rev-vdW-DF2 gives the band of the O-H stretch of weakly hydrogen-bonded OH bonded to B (one mode per cell) at the reacting site before the step B-O-H* + HfCl4 → B-O-HfCl3* + HCl (earlier: BCl3 binds at O-H and loses Cl as HCl, then H2O replaces the grafted group's Cl with OH, releasing HCl (twice)) on α-cristobalite SiO2(101) with 4.9 single silanols per nm² (1.6 nm² cell) (remark: such values missed their lab check in r2SCAN+rVV10) a harmonic wavenumber of 3599 1/cm.